DFT results

Compound & Space group & Case & Theory & Remark & Result & lab value \\
\hline
Ti2W10Al3Cu & Fmm2 & +4.5% biaxial strain in the (001) plane & HISS & - & computed energy gap 0.00 eV & - \\
Co2AgS4 & Fd-3m & at 7.5 GPa & vdW-DF-cx & - & average DOS within approximately ±0.4 eV of the Fermi level 0.491 states/eV per atom & - \\
Co2Cu5Al & R-3m & -0.75% uniaxial strain along [0001] & PBEsol & - & average volume per atom 11.5 Å3/atom & - \\
CSe$_{2}$ & #136 & at 1 GPa & LDA & - & computed minimum direct energy gap 1.658 eV & - \\
V$_{2}$Mn$_{2}$O$_{7}$ & #15 & - & PBEsol & - & magnetic moment per atom 0.91 μB per atom & - \\
Ru5Au & P4/mmm & on the lattice of Pt5Au & r2SCAN & - & average DOS within approximately ±0.2 eV of the Fermi level 1.199 states/eV per atom; G$_{Hill}$ 80.03 GPa; E$_{Hill}$ 202.3 GPa; second-order elastic constant C$_{11}$ 326.0 GPa; second-order elastic constant C$_{12}$ 50.61 GPa; second-order elastic constant C$_{13}$ 88.57 GPa & - \\
Al$_{5}$ScB$_{2}$N$_{8}$ & #156 & - & WC & doubtful: it includes the strain energy of another functional's geometry & formation enthalpy -1.39 eV atom⁻¹ & - \\
Sn$_{4}$Pd & #68 & +3% biaxial strain in the (001) plane & OFR2 & doubtful & average DOS within approximately ±0.2 eV of the Fermi level 0.363 states/eV per atom & - \\
FeNaF$_{6}$ & #148 & - & PBEsol & - & average volume per atom 12.2 Å3/atom & - \\
SiC & P3m1 & +1.5% shear strain between [11-20] and [0001] & PBEsol & - & E$_{onset}$ (α = 10 μm⁻¹) 4.485 eV; R(589 nm) 23.00 %; refractive index at 589 nm 2.843; optical extinction coefficient at a wavelength of 589 nm 0.000; refractive index at 193 nm 4.031; optical extinction coefficient at a wavelength of 193 nm 2.074 & unstrained SiC (moissanite, P63mc): refractive index 2.69 (single crystal) \\
Al$_{4}$Y$_{3}$GdO$_{12}$ & #6 & on the lattice of GdY3Sc4O12 & PBEsol & - & mean distance to the closest neighbouring atom 2.061 Å; average distance from the Al site to its 6 nearest neighbors 2.040 Å & - \\
PdCo$_{4}$ & #139 & +1.5% biaxial strain in the (100) plane & PBEsol & - & cell parameter along the c axis 17.52 Å; mass density 9.799 g cm⁻³; mean distance to the closest neighbouring atom 2.452 Å; distance from cobalt to the closest atom in its first coordination shell 2.429 Å; maximum first-shell Co–neighbour separation r$_{max}$ 2.653 Å; strain perpendicular to the (100) plane -1.075 % & - \\
CsRbCa$_{2}$Sb$_{2}$ & P4mm, No. 99 & - & HSE06 & doubtful & hole effective mass (harmonic mean over directions) 2.234 m0 & - \\
CrNb$_{3}$ZrN$_{5}$ & #44 & - & TM & - & average DOS within approximately ±0.2 eV of the Fermi level 0.419 states/eV per atom; near-E$_{F}$ spin polarization 0.53 %; highest spin moment of any atom 2.228 μ_B & - \\
Rh$_{2}$TaB$_{4}$ & #71 & - & HSE06 & - & average DOS within approximately ±0.2 eV of the Fermi level 0.170 states/eV per atom; G$_{Hill}$ 182.9 GPa; E$_{Hill}$ 462.8 GPa; Hill-averaged Poisson ratio 0.265; v$_{L}$ (polycrystal) 7.244 km/s; aggregate shear-wave velocity V$_{S}$ 4.096 km/s & - \\
PuI$_{3}$ & - & 2D form & PBEsol & - & cell length a 4.145 Å; unit-cell edge length b 9.735 Å; mean distance to the closest neighbouring atom 3.115 Å; vertical distance between the top and bottom atoms 4.839 Å & - \\
Zn$_{4}$HgCd$_{3}$Se$_{8}$ & #160 & - & PET-OMat-S (machine-learned potential) & - & bulk modulus B 48 GPa & - \\
CdLi$_{2}$SiS$_{2}$Se$_{2}$ & #5 & - & r2SCAN & - & formation enthalpy -1.06 eV atom⁻¹ & - \\
AsFCl2 & Cm & at 4 GPa & HSE06+D3(BJ) & - & effective mass of electrons 0.66 m0 & - \\
B2 CoTi & - & - & TPSS & - & average volume per atom 13.0 Å3/atom & - \\
HfTe$_{2}$ & #164 & - & optB88-vdW & - & average volume per atom 31.7 Å3/atom & - \\
GaCo$_{2}$CuTe$_{4}$ & #121 & - & MACE-MPA-0 (machine-learned potential) & not the ground state & average volume per atom 26.2 Å3/atom & - \\
GaB$_{4}$As$_{3}$PSb & #1 & at 6 GPa & mTASK & - & computed energy gap 1.32 eV & - \\
BiSnNa & #186 & - & PET-MAD-S 1.6 (machine-learned potential) & - & average volume per atom 32.9 Å3/atom & - \\
Ru$_{6}$Nb$_{2}$Ta$_{3}$Hf & #99 & - & HSE06 & - & formation enthalpy -0.52 eV atom⁻¹ & - \\
NiIr$_{4}$Ru & #38 & - & SevenNet-l3i5 (machine-learned potential) & - & formation enthalpy 0.02 eV atom⁻¹ & - \\
FeBe$_{4}$Si & #216 & - & B1WC & - & computed minimum direct energy gap 1.640 eV & - \\
Hg$_{4}$SSe$_{3}$ & #25 & - & PET-OMat-S+D3(BJ) (machine-learned potential) & without LO-TO splitting & highest phonon wavenumber at q = 0 (without LO–TO splitting) 238 cm^-1 & - \\
SnCd$_{2}$SiP$_{4}$ & #82 & - & SOGGA11 & - & average volume per atom 23.5 Å3/atom & - \\
Ag$_{3}$NiBa$_{2}$Si$_{2}$ & #156 & - & HSEsol+SOC & - & computed energy gap 0.00 eV & - \\
Rb3TcO4 & I-42m & +1% uniaxial strain along [100] & HSE06 & - & effective mass of electrons 1.46 m0 & - \\
CH3N3O2Se & P-1 & - & r2SCAN & doubtful: it includes the strain energy of another functional's geometry & formation enthalpy 0.08 eV atom⁻¹ & - \\